DFT results

P42/nmc Hf$_{0.5}$Zr$_{0.5}$O$_2$ containing 12.5 cation% Y, 6.25 cation% Ce and compensating vacancies on 3.12% of O sites, fully relaxed, single Hf$_{13}$Zr$_{13}$Y$_4$Ce$_2$O$_{62}$ SQS | PBEsol (remark: not checked against measurements; the tetragonal cell is distorted, and is tetragonal only on average; nearer to cubic than to tetragonal) | calculated band gap (counting any defect levels) 1.91 eV
polar orthorhombic (Pca21) ZrO$_2$ with Cr on 12.5% of the cation sites and compensating vacancies on 3.12% of the O sites, zero external stress, single Zr$_{28}$Cr$_4$O$_{62}$ SQS cell, concerted ferroelectric switching by O migration across the cation layers via Pbcm | HSE06 on r2SCAN+rVV10 geometries (remark: includes an atom's hop to another site) | calculated band gap (at the transition state) 3.70 eV